Within DFT-HSE06, tetragonal Cd1 N2 Si1 (space group No. 122) (biaxially strained by +1.2% in the (001) plane) is found to have a theoretical band gap E_g of 3.05 eV.